A Sb atom occupying a Co lattice site (SbCo) in D019 Co3Mo (1 out of 18) was studied in r2SCAN (remark: doubtful), where its lattice constant a equals 5.125 Å, its lattice constant c equals 4.172 Å, its mean distance from the doped site to its 12 nearest neighbours equals 2.641 Å and its change in volume per atom equals 4.245 %.
A neutral Si vacancy (VSi) (site 1 of 2) in Ba2Si3Zn (Fmmm, orthorhombic) (24-site supercell, all Δμ = 0 relative to the elemental phases) was studied in r2SCAN, where its formation energy equals 2.22 eV.
Within HSE06, Cl substituting for O (site 4 of 4) in LiInW2O8 (C2/c) (1 in 32) is found to have a calculated widest gap near the Fermi level of 3.207 eV, a calculated gap between filled and empty levels of 1.361 eV, a net spin moment of the cell of 1 μB and a largest spin moment on one atom of 0.413 μB.
Within MS-PBEl, AgCaSe4SrY (P2/m, monoclinic) is found to have a formation energy of -1.62 eV/atom.
Pb substituting for Ga in Ti4GaGeN2 (P-6m2) (1 in 4) was studied in r2SCAN, where its lattice constant a equals 3.024 Å, its lattice constant c equals 13.19 Å, its mean distance from the doped site to its 12 nearest neighbours equals 2.939 Å and its change in volume per atom equals 1.931 %.
The (110) surface of AuCuIn (I4mm) (9.6 Å film) was studied in LDA (remark: doubtful: it includes the strain energy of another functional's geometry), where its surface energy equals 0.82 J/m2.
The (110) surface of Ta3Nb4 (I4/mmm) (9.3 Å film) was studied in SevenNet-l3i5 (machine-learned potential), where its surface energy equals 1.86 J/m2.
A vanadium atom occupying a Nb lattice site in CMoNbRu (P-6m2, hexagonal) (1 out of 8) was studied in PBEsol, where its density of states within about 0.4 eV of the Fermi level equals 0.616 states/eV per atom.
Within HSE06, Ag3Mg2Sc2 (10-11) (R-3m, rhombohedral) (slab thickness = 8.1 Å) is found to have a calculated band gap of 0.00 eV.
Within PBEsol, GePt2Sr (P63/mmc, hexagonal) is found to have a bulk modulus of 81 GPa.
HfO8Ti2Zr (I-4, tetragonal) was studied in MACE-MPA-0 (machine-learned potential), where its volume equals 11.0 Å³/atom.
Within HSE06, N3WY (Cmcm, orthorhombic) is found to have a calculated smallest direct gap of 2.572 eV.
Within r2SCAN, Pd5Pt (010) (C2/m, monoclinic) (slab thickness = 8.2 Å) is found to have a density of states within about 0.2 eV of the Fermi level of 2.089 states/eV per atom.
A neutral P vacancy (VP) (site 3 of 6) in Al7AsP6 (R3m, rhombohedral) (56 atoms per supercell) was studied in r2SCAN, where its mean outward shift of the defect site's first shell of neighbours equals -0.151 Å and its largest shift of a host atom equals 0.388 Å.
Within PBEsol+DMFT, a Co atom occupying an Ir lattice site (CoIr) in AlFe2GaIr4 (P4/mmm, tetragonal) (1 out of 16) is found to have a largest lasting moment of a d shell in the paramagnet of 2.864 μB and a largest instantaneous moment of a d shell of 3.011 μB.
Within PBEsol, a Sc atom occupying a Ta lattice site (Sc_Ta) (next to 3 Au, 1 Ta and 12 V) in AuTa3V8 (P3m1, trigonal) (Sc doping level: 11.1%) is found to have a density of states within about 0.4 eV of the Fermi level of 1.010 states/eV per atom.
Within PBEsol, Hf8Si (100) (I4/mmm, tetragonal) (slab thickness = 13.9 Å) is found to have a work function of 3.65 eV.
Within OFR2, B4RuW (P-6m2, hexagonal) is found to have a density of states within about 0.2 eV of the Fermi level of 0.323 states/eV per atom.
Within r2SCAN, Cd substituting for In in ScPtPdIn (F-43m) (1 in 8) is found to have a density of states within about 0.4 eV of the Fermi level of 0.464 states/eV per atom.
AgBa2O4 (001) (I4/mmm, tetragonal) (slab thickness = 6.4 Å) was studied in r2SCAN (remark: doubtful: the average over energy may be far from the value at the Fermi level itself, and can even change the other way), where its density of states within about 0.2 eV of the Fermi level equals 0.237 states/eV per atom.
A neutral C-on-N antisite in NiCN2 (Cmcm) (32-atom cell) was studied in BEEF-vdW (remark: doubtful: the moment doesn't fit the electron count, so bands are partly filled on this k-mesh), where its calculated gap between filled and empty levels equals 0.000 eV.
Within r2SCAN, a neutral Mn vacancy (4-fold site) in YMn7O12 (Im-3) (40-atom cell) (remark: not the ground state) is found to have a density of states within about 0.4 eV of the Fermi level of 0.173 states/eV per atom, a spin polarisation near the Fermi level of 99.96 %, a net spin moment of the cell of 49 μB and a largest spin moment on one atom of 3.654 μB.
The neutral N interstitial (N_i) in P2Rh5SnY (P4/mmm, tetragonal) (36-site supercell, all Δμ = 0 relative to the elemental phases) was studied in r2SCAN, where its formation energy equals 0.50 eV.
Within HLE17, LaSe2 (001) (P21/c, monoclinic) (slab thickness = 16.8 Å) is found to have a calculated smallest direct gap of 0.986 eV.